Simulation summary

KLaHf2O6 (Amm2), started as Cm / PBE / energy relative to the Amm2 structure 0.00 meV/atom
Sr2ZrSnO6 (I4/m) / PBEsol (remark: doubtful: it includes the strain energy of another functional's geometry) / energy relative to the Amm2 structure -46.17 meV/atom
PtCu (P4/mmm) / PBE (remark: doubtful: it includes the strain energy of another functional's geometry) / energy relative to the Amm2 structure -167.9 meV/atom
cubic lead zirconate / LDA (remark: doubtful: it includes the strain energy of another functional's geometry) / energy relative to the Amm2 structure 50.44 meV/atom